Computed values

formula & case & functional & remark & result \\
\hline
In-Ga-O in the amorphous phase (In:Ga at. ratio 1:2) & O atom (neighbours Ga at 1.85 Å (which has 4 O), Ga at 1.86 Å (5 O), In at 2.20 Å (4 O); 3.64 Å from the defect) at an O vacancy holding one H (charge 0; as H on metal; the missing O was bonded to 1 In and 3 Ga; nearest metals Ga at 1.4 Å, Ga at 2.2 Å, In at 2.3 Å, Ga at 2.7 Å and Ga at 3.3 Å) & HSE06 on r²SCAN geometries & a learned potential made the glass; it may ionize in a larger cell; this form is never the stable one in HSE06 & N$_{s}$↑ − N$_{s}$↓ in the atom's PAW sphere 0.009 electrons; p component of the local spin magnetization in the PAW sphere 0.033 electrons \\
glassy InGaZnO$_{4}$ & H atom (neighbours Zn at 1.67 Å (which has 3 O), Zn at 1.70 Å (3 O); nearest O at 2.47 and 2.49 Å) at an O vacancy holding one H (charge 0; as H on metal; the missing O was bonded to 2 Ga and 2 Zn; nearest metals Zn at 1.7 Å, Zn at 2.0 Å, Ga at 2.2 Å, Ga at 2.4 Å and Zn at 3.4 Å) & LAK on r²SCAN geometries & a learned potential made the glass; this form is never the stable one in HSE06 & N$_{s}$↑ − N$_{s}$↓ in the atom's PAW sphere 0.003 electrons \\
a-In–Ga–Zn–O with cation ratio In:Ga:Zn = 1:1:4 & H atom (neighbours Ga at 1.68 Å (which has 4 O), Zn at 1.71 Å (4 O), Zn at 2.20 Å (4 O); nearest O at 2.38 and 2.41 Å) at an O vacancy holding one H (charge 0; as H on metal; the missing O was bonded to 2 Ga and 2 Zn; nearest metals Ga at 1.8 Å, Zn at 1.8 Å, Zn at 2.5 Å, Ga at 2.6 Å and Zn at 3.3 Å) & HSE06 on r²SCAN geometries & a learned potential made the glass; it may ionize in a larger cell; this form is never the stable one in HSE06 & N$_{s}$↑ − N$_{s}$↓ in the atom's PAW sphere 0.002 electrons \\
In-Ga-O in the amorphous phase (In:Ga at. ratio 1:1) & In atom (neighbours O at 2.09, 2.11, 2.11 and 2.14 Å; H at 1.99 Å; nearest metal In at 3.14 Å; 1.99 Å from the defect) at an O vacancy holding one H (charge 0; as H on metal; the missing O was bonded to 1 In and 2 Ga; nearest metals In at 2.1 Å, Ga at 2.1 Å, Ga at 2.2 Å, Ga at 3.1 Å and In at 3.4 Å) & DFT (r2SCAN) & a learned potential made the glass; this form is never the stable one in HSE06 & N$_{s}$↑ − N$_{s}$↓ in the atom's PAW sphere 0.003 electrons; p component of the local spin magnetization in the PAW sphere 0.004 electrons; l = 2 spin population in the atom's PAW augmentation sphere 0.003 electrons \\
amorphous Ga-Zn oxide (Ga:Zn = 1:5) & Zn atom (neighbours O at 1.95 and 2.00 Å; H at 1.64 Å; nearest metal Ga at 3.08 Å; 1.64 Å from the defect) at an O vacancy holding one H (charge 0; as H on metal; the missing O was bonded to 4 Zn; nearest metals Zn at 1.9 Å, Zn at 2.0 Å, Zn at 2.1 Å, Zn at 2.4 Å and Zn at 3.6 Å) & LAK on r²SCAN geometries & a learned potential made the glass; this form is never the stable one in HSE06 & N$_{s}$↑ − N$_{s}$↓ in the atom's PAW sphere -0.004 electrons; p component of the local spin magnetization in the PAW sphere 0.005 electrons; l = 2 spin population in the atom's PAW augmentation sphere 0.007 electrons \\
In-Ga-O in the amorphous phase (In:Ga at. ratio 1:5) & In atom (neighbours O at 2.05, 2.09, 2.13, 2.18, 2.30 and 2.36 Å; nearest metal Ga at 2.99 Å; 2.71 Å from the defect) at an O vacancy with one H 3.1 Å away (charge 0; as a hydroxyl; the missing O was bonded to 1 In and 2 Ga; the metals nearest to the vacant site are Ga at 1.5 Å, Ga at 1.5 Å, Ga at 3.0 Å, In at 3.0 Å and In at 3.4 Å) & LAK on r²SCAN geometries & a learned potential made the glass; this form is never the stable one in HSE06 & N$_{s}$↑ − N$_{s}$↓ in the atom's PAW sphere 0.001 electrons; p component of the local spin magnetization in the PAW sphere 0.000 electrons; l = 2 spin population in the atom's PAW augmentation sphere 0.001 electrons \\
Ga-Zn-O in the amorphous phase (Ga:Zn at. ratio 1:1) & Ga atom (neighbours O at 1.83, 1.84, 1.85 and 1.86 Å; nearest metal Ga at 2.99 Å; 4.79 Å from the defect) at an O vacancy holding one H (charge 0; as H on metal; the missing O was bonded to 1 Ga and 3 Zn; nearest metals Zn at 1.8 Å, Ga at 1.9 Å, Zn at 1.9 Å, Zn at 2.0 Å and Zn at 3.7 Å) & HSE06 on r²SCAN geometries & a learned potential made the glass; it may ionize in a larger cell; this form is never the stable one in HSE06 & N$_{s}$↑ − N$_{s}$↓ in the atom's PAW sphere 0.004 electrons; p component of the local spin magnetization in the PAW sphere 0.003 electrons; l = 2 spin population in the atom's PAW augmentation sphere 0.001 electrons \\
a-In–Ga–Zn–O with cation ratio In:Ga:Zn = 1:1:2 & Zn atom (neighbours O at 1.94, 1.96 and 1.98 Å; nearest metal Zn at 2.64 Å; 1.86 Å from the defect) with the most spin in its sphere at an O vacancy with one H 2.1 Å away (charge 0; as H on metal; the missing O was bonded to 1 In, 1 Ga and 2 Zn; the metals nearest to the vacant site are Zn at 1.6 Å, Zn at 1.9 Å, In at 2.2 Å, Ga at 3.0 Å and Ga at 3.5 Å) & HSE06 on r²SCAN geometries & a learned potential made the glass; it may ionize in a larger cell; this form is never the stable one in HSE06 & N$_{s}$↑ − N$_{s}$↓ in the atom's PAW sphere 0.060 electrons; p component of the local spin magnetization in the PAW sphere 0.056 electrons; l = 2 spin population in the atom's PAW augmentation sphere 0.007 electrons \\
amorphous In-Ga-Zn oxide (In:Ga:Zn = 1:3:2) & Ga atom (neighbours O at 1.80, 1.85, 1.98 and 2.07 Å; nearest metal Ga at 2.73 Å; 4.94 Å from the defect) at an O vacancy (charge +1; the missing O was bonded to 3 Ga; nearest metals Ga at 2.1 Å, Ga at 2.5 Å, Ga at 2.6 Å, Zn at 2.7 Å and Ga at 3.5 Å) & HSE06 on r²SCAN geometries & a learned potential made the glass; this form is never the stable one in HSE06 & N$_{s}$↑ − N$_{s}$↓ in the atom's PAW sphere 0.028 electrons; p component of the local spin magnetization in the PAW sphere 0.054 electrons; l = 2 spin population in the atom's PAW augmentation sphere 0.017 electrons \\
Ga-Zn-O in the amorphous phase (Ga:Zn at. ratio 2:1) & H atom (neighbours Ga at 1.69 Å (which has 2 O), Zn at 1.83 Å (4 O); nearest O at 2.58 and 2.77 Å) at an O vacancy holding one H (charge 0; as H on metal; the missing O was bonded to 2 Ga and 1 Zn; nearest metals Zn at 1.7 Å, Ga at 2.1 Å, Ga at 2.5 Å, Ga at 3.0 Å and Ga at 3.2 Å) & LAK on r²SCAN geometries & a learned potential made the glass; it may ionize in a larger cell; this form is never the stable one in HSE06 & N$_{s}$↑ − N$_{s}$↓ in the atom's PAW sphere 0.025 electrons \\
a-In–Ga–Zn–O with cation ratio In:Ga:Zn = 4:1:1 & O atom (neighbours Ga at 1.81 Å (which has 3 O), In at 2.12 Å (6 O), In at 2.25 Å (5 O); 3.59 Å from the defect) at an O vacancy (charge +1; the missing O was bonded to 2 In, 1 Ga and 1 Zn; nearest metals Zn at 1.9 Å, Ga at 2.0 Å, In at 2.5 Å, In at 2.7 Å and Ga at 3.2 Å) & LAK on r²SCAN geometries & a learned potential made the glass; the structure isn't a minimum in HSE06; this form is never the stable one in HSE06 & N$_{s}$↑ − N$_{s}$↓ in the atom's PAW sphere 0.004 electrons; p component of the local spin magnetization in the PAW sphere 0.081 electrons \\
a-In–Ga–Zn–O with cation ratio In:Ga:Zn = 2:1:1 & H atom (neighbours In at 2.02 Å (which has 5 O), Zn at 2.02 Å (3 O), In at 2.09 Å (4 O); nearest O at 2.43 and 2.54 Å) at an O vacancy with one H 2.0 Å away (charge 0; as H on metal; the missing O was bonded to 2 In and 2 Zn; the metals nearest to the vacant site are In at 2.1 Å, In at 2.2 Å, Zn at 2.2 Å, Zn at 2.4 Å and Zn at 3.4 Å) & DFT (r2SCAN) & a learned potential made the glass; it may ionize in a larger cell; this form is never the stable one in HSE06 & N$_{s}$↑ − N$_{s}$↓ in the atom's PAW sphere 0.016 electrons \\